cubic Hf5SiN8 (F-43m) by DFT (PBEsol) (remark: doubtful: it includes the strain energy of another functional's geometry) => enthalpy of formation -1.59 eV/atom
orthorhombic GaVO4 (Cmmm), at 15 GPa by DFT (PBEsol) => cell parameter a 6.173 Å, lattice parameter b 6.363 Å, c-axis lattice parameter 2.818 Å, crystallographic density Dx 5.539 g/cm3, average nearest-neighbor distance 1.843 Å, smallest first-neighbour distance of oxygen 1.813 Å
HfZr5Ti4Si6 (Amm2), +1% biaxial strain in the (001) plane by DFT (PBE) => V/N 17.7 Å3/atom
monoclinic CoNi2Cu (P2/m) by MACE-MPA-0 (machine-learned potential) => V/N 11.2 Å3/atom